formula, space group, system, method, remark, result
Ti4VIr3, #139, "(100) slab, film thickness 10.8 Å", r2SCAN, -, workfunction 4.48 eV
HfAg4, I4/mmm, -, r2SCAN, -, density of states within about 0.4 eV of the Fermi energy 0.521 states/eV per atom
TaW3N4, P-6m2, "S substituting for N (next to 3 Ta and 3 W), 1 in 16", r2SCAN, -, density of states within about 0.4 eV of the Fermi energy 0.420 states/eV per atom
LaTeO4F, C2/m, "neutral Te vacancy, 28-atom cell, from the pure elements", r2SCAN, -, E_f 6.02 eV
Ag3CuCo2Sn2, #166, "substitutional Pt on the Cu site (PtCu), 1 out of 4", PBEsol, doubtful, total magnetic moment per cell 3.693 μ_B
ScPdGa, #187, "(11-20) slab, film thickness 13.1 Å", r2SCAN+SOC, -, density of states within about 0.2 eV of the Fermi energy 0.606 states/eV per atom
SnGeTe2, #6, "substitutional In on the Ge site (InGe) (site 2 of 2), 1 out of 8", r2SCAN+rVV10+SOC, doubtful: it includes the strain energy of another functional's geometry, substitution energy E_sub -0.69 eV
Sc2InSe, #166, -, mBEEF, -, density of states within about 0.2 eV of the Fermi energy 0.522 states/eV per atom; ⟨vF⟩ 4.131 10⁵ m/s